Q: What does GGA-PBE give for CaRu2Os2B4 (No. 81)?
A: The magnetization M is 0.00 μB/atom.

Q: What does r2SCAN+rVV10 give for Zr3O5Te (No. 59)?
A: The magnetization M is 0.00 μB/atom.

Q: What does r²SCAN give for Li3ScO3 (No. 221)?
A: The magnetization M is 0.00 μB/atom.

Q: What does r²SCAN give for KLi4ScS4 (No. 160)?
A: The magnetization M is 0.00 μB/atom.